Calculated properties

- ScAlO3 in R3: GGA-PBEsol unit-cell parameter a 5.148 Å, c-axis lattice parameter 13.51 Å
- w-BN in P63mc: GGA-PBE unit-cell parameter a 2.554 Å, c-axis lattice parameter 4.224 Å; vs expt.: a = 2.55 Å (wurtzite, 300 K)
- Ba2TaSnO6 in P4/mmm, K substituting for Ba, 12.5% K: r²SCAN unit-cell parameter a 4.132 Å, c-axis lattice parameter 8.355 Å, mean dopant-site bond length (CN = 12) 2.972 Å, ΔV_atom/V_atom -1.940 %
- Si2GeSn in P-4m2, Pb_Sn, doped with 25% lead and biaxially strained by +2.4% in the (001) plane: LDA unit-cell parameter a 4.144 Å, c-axis lattice parameter 5.670 Å, mean dopant-site bond length (CN = 4) 2.605 Å, ΔV_atom/V_atom 0.778 %